First-principles data

When Si$_{3}$Ge (P-4m2 phase) in which phosphorus substitutes for 6.25% of the germanium (7.5×10²⁰ P atoms per cubic centimeter) (ordered alloy phase, periodic dopants in the neutral charge state, undoped r2SCAN lattice vectors, spin-orbit effects omitted) is calculated with DFT (r2SCAN) (remark: not checked against measurements), the VBM shift upon doping, with host-core alignment is -0.065 eV, the spectral weight retained by the valence band edge is 98 %, the VBM weight on P is 1.4 %, the change in CBM energy due to doping, with the host atom cores as reference is -0.071 eV, the retained spectral weight at the conduction band minimum (CBM) is 97 % and the P contribution to the conduction band minimum is 4.2 %.